gaseous Nb(tBu)Cl4⁺, doublet, in loosely held pieces, cation of: (tert-butyl)tetrachloroniobium by ωB97X-D3(BJ) → Hirshfeld charge of the niobium atom 0.69 e, min. signed Hirshfeld charge on one Cl atom -0.18 e, Hirshfeld charge of the most positive chlorine atom -0.11 e, spin population (Hirshfeld) of the niobium atom 0.79, minimum Cl atomic spin population (Hirshfeld) 0.03, most positive spin population of an individual chlorine atom from Hirshfeld analysis 0.08